Simulation summary

Task: estimate the r²SCAN+U result for rhombohedral CrInO2 [R-3m, no. 166].
Answer: net magnetization 0.0 μ_B/atom

Task: estimate the r2SCAN meta-GGA result for cubic InLa2Li [Fm-3m, no. 225].
Answer: net magnetization 0.0 μ_B/atom

Task: estimate the r2SCAN meta-GGA result for hexagonal B12Os3V5 [P-6m2, no. 187].
Answer: net magnetization 0.0 μ_B/atom

Q: What does r²SCAN+rVV10 give for rhombohedral BiO4Si2 [R-3m, no. 166]?
A: The net magnetization is 0.0 μ_B/atom.

Q: What does r2SCAN meta-GGA give for tetragonal LaMo3N5 [P4/mmm, no. 123]?
A: The net magnetization is 0.0 μ_B/atom.

Task: estimate the r²SCANh result for tetragonal ordered Ga0.5Al0.5Te [I-42d, no. 122].
Answer: net magnetization 0.0 μ_B/atom

Task: estimate the r²SCAN+rVV10 result for rhombohedral Li2S4Sn3 [R-3m, no. 166].
Answer: net magnetization 0.0 μ_B/atom

Q: What does r²SCAN+U+rVV10 give for monoclinic Mn2O5Sn2 [Pc, no. 7]?
A: The net magnetization is 0.0 μ_B/atom.

Task: estimate the r²SCAN+rVV10 result for tetragonal F2NTa [P-421m, no. 113].
Answer: net magnetization 0.0 μ_B/atom

Q: What does r2SCAN meta-GGA give for rhombohedral CaN2SnZn [R3m, no. 160]?
A: The net magnetization is 0.0 μ_B/atom.

Q: What does r²SCAN+U give for FeScO3 [P63/mmc]?
A: The net magnetization is 0.0 μ_B/atom.

Task: estimate the r²SCAN+rVV10 result for trigonal AsMg3P2Y [P3m1, no. 156].
Answer: net magnetization 0.0 μ_B/atom

Q: What does r²SCAN+rVV10 give for trigonal B2CS2Si [P3m1, no. 156]?
A: The net magnetization is 0.0 μ_B/atom.

Task: estimate the r2SCAN meta-GGA result for Zn3WO6 [R-3].
Answer: net magnetization 0.0 μ_B/atom

Q: What does r²SCAN+U+rVV10 give for orthorhombic Nb2O7V [Pnna, no. 52] (remark: the magnetic order is undecided)?
A: The net magnetization is 0.1 μ_B/atom.

Q: What does r²SCAN+rVV10 give for Sn2NbTe6 [P2/m]?
A: The net magnetization is 0.0 μ_B/atom.

Task: estimate the r²SCANh result for monoclinic Cu4Fe2O5 [Pc, no. 7].
Answer: net magnetization 0.0 μ_B/atom

Q: What does r2SCAN meta-GGA give for tetragonal Al2Cr3Mn [P4mm, no. 99]?
A: The net magnetization is 0.1 μ_B/atom.

Task: estimate the r²SCAN+rVV10 result for monoclinic AgS6Sb2Ta [Cc, no. 9].
Answer: net magnetization 0.0 μ_B/atom

Q: What does r²SCAN+rVV10 give for tetragonal GeMnS3 [P-4, no. 81]?
A: The net magnetization is 0.0 μ_B/atom.

Q: What does r²SCAN+U give for MnScTiO5 [P-1]?
A: The net magnetization is 0.0 μ_B/atom.

Task: estimate the r2SCAN meta-GGA result for cubic Sc4Si3 [I-43m, no. 217].
Answer: net magnetization 0.0 μ_B/atom

Q: What does r2SCAN meta-GGA give for YGa3Ge [P63mc]?
A: The net magnetization is 0.0 μ_B/atom.

Q: What does r2SCAN meta-GGA give for monoclinic GeHf2O6 [C2/c, no. 15]?
A: The net magnetization is 0.0 μ_B/atom.